According to DFT (r2SCAN), a Ga atom (neighbours O at 1.81, 1.89 and 1.92 Å; H at 1.54 Å; nearest metal Ga at 2.93 Å; 1.54 Å from the defect) at an O vacancy with two H 3.5 and 4.1 Å away (charge 0; as two H on metals; the missing O was bonded to 1 In and 2 Ga; the metals nearest to the vacant site are Ga at 2.0 Å, In at 2.0 Å, Ga at 2.3 Å, In at 3.0 Å and In at 3.5 Å) in amorphous In-Ga-O with In:Ga = 1:2 (remark: such values missed their lab check; a learned potential made the glass) has a nuclear quadrupole coupling constant C_Q of ⁷¹Ga of -22.7 MHz and an asymmetry parameter η of the electric field gradient tensor of 0.81.

According to LAK on r²SCAN geometries, a Ga atom (bonded to 4 O at 1.80 to 1.93 Å) in amorphous indium gallium zinc oxide with an atomic ratio of In:Ga:Zn = 2:3:1 (defect-free, quenched sample 6) (remark: such values missed their lab check; a learned potential made the glass) has a nuclear quadrupole coupling constant C_Q of ⁷¹Ga of 29.0 MHz.

At the r²SCAN with semicore states level, a Ga atom (bonded to 4 O at 1.84 to 1.88 Å) in amorphous In-Ga-O with In:Ga = 2:1 (defect-free, quenched sample 7) (remark: such values missed their lab check; a learned potential made the glass) shows a nuclear quadrupole coupling constant C_Q of ⁷¹Ga of 32.3 MHz.

At the LAK on r²SCAN geometries level, a Ga atom (bonded to 5 O; 2.94 Å from the defect) at interstitial H (charge -1; as a hydroxyl; nearest metals Ga at 2.4 Å, Ga at 2.6 Å, Ga at 2.8 Å, Ga at 2.8 Å and Ga at 2.9 Å) in amorphous-phase Ga2O3 (remark: such values missed their lab check; a learned potential made the glass; metals trap two of the electrons) shows a nuclear quadrupole coupling constant C_Q of ⁷¹Ga of 19.9 MHz.

According to HSE06 on r²SCAN geometries, a Ga atom (bonded to 5 O; 3.56 Å from the defect) at an O vacancy holding one H (charge -1; as H on metal; the missing O was bonded to 1 Ga and 2 Zn; nearest metals Zn at 1.6 Å, Ga at 1.6 Å, Zn at 2.6 Å, Zn at 2.7 Å and Zn at 3.4 Å) in amorphous indium gallium zinc oxide with an atomic ratio of In:Ga:Zn = 2:1:1 (remark: such values missed their lab check; a learned potential made the glass; it may ionize in a larger cell; metals trap two of the electrons, and in HSE06 such forms are almost never as stable as charge +1) has a nuclear quadrupole coupling constant C_Q of ⁷¹Ga of 16.0 MHz.

At the LAK on r²SCAN geometries level, a Ga atom (bonded to 5 O at 1.84 to 2.05 Å) in amorphous In-Ga-O with In:Ga = 1:5 (defect-free, quenched sample 8) (remark: such values missed their lab check; a learned potential made the glass) shows a nuclear quadrupole coupling constant C_Q of ⁷¹Ga of -11.9 MHz.

At the HSE06 on r²SCAN geometries level, a Ga atom (bonded to 4 O; 2.89 Å from the defect) at an O vacancy (charge 0; the missing O was bonded to 2 Ga and 1 Zn; nearest metals Ga at 1.6 Å, Ga at 1.6 Å, Zn at 2.3 Å, Ga at 2.9 Å and Ga at 3.2 Å) in amorphous Ga-Zn oxide (Ga:Zn = 5:1) (remark: such values missed their lab check; a learned potential made the glass) shows a nuclear quadrupole coupling constant C_Q of ⁷¹Ga of 17.6 MHz.

At the DFT (r2SCAN) level, a Ga atom (bonded to 4 O; 3.80 Å from the defect) at an O vacancy holding two H (charge +2; as one H on metal and a hydroxyl; the missing O was bonded to 2 Ga and 1 Zn; nearest metals Ga at 1.8 Å, Zn at 2.2 Å, Ga at 2.9 Å, Zn at 3.1 Å and Ga at 3.2 Å) in amorphous Ga-Zn-O with Ga:Zn = 1:1 (remark: such values missed their lab check; a learned potential made the glass) shows a nuclear quadrupole coupling constant C_Q of ⁷¹Ga of -15.1 MHz and an asymmetry parameter η of the electric field gradient tensor of 0.77.

According to r²SCAN with semicore states, a Ga atom (bonded to 4 O at 1.82 to 1.85 Å) in amorphous indium gallium zinc oxide with an atomic ratio of In:Ga:Zn = 1:4:1 (defect-free, quenched sample 6) (remark: such values missed their lab check; a learned potential made the glass; the sign means little, as η is near 1) has a nuclear quadrupole coupling constant C_Q of ⁷¹Ga of -10.1 MHz.

According to HSE06 on r²SCAN geometries, a Ga atom (neighbours O at 1.82, 1.84, 1.86 and 1.90 Å; nearest metal Ga at 3.02 Å; 2.58 Å from the defect) at interstitial H (charge +1; as a hydroxyl; nearest metals Ga at 2.4 Å, Zn at 2.5 Å, Ga at 2.5 Å, Ga at 2.6 Å and Zn at 3.3 Å) in amorphous Ga-Zn oxide (Ga:Zn = 2:1) (remark: such values missed their lab check; a learned potential made the glass) has a nuclear quadrupole coupling constant C_Q of ⁷¹Ga of 21.6 MHz and an asymmetry parameter η of the electric field gradient tensor of 0.68.

At the HSE06 on r²SCAN geometries level, a Ga atom (bonded to 4 O; 2.70 Å from the defect) at an O vacancy (charge +2; the missing O was bonded to 1 Ga and 2 Zn; nearest metals Zn at 2.0 Å, Zn at 2.7 Å, Ga at 2.7 Å, Zn at 2.8 Å and Zn at 3.0 Å) in amorphous Ga-Zn-O with Ga:Zn = 1:5 (remark: such values missed their lab check; a learned potential made the glass; includes a lasting rearrangement of the glass) shows a nuclear quadrupole coupling constant C_Q of ⁷¹Ga of 27.2 MHz.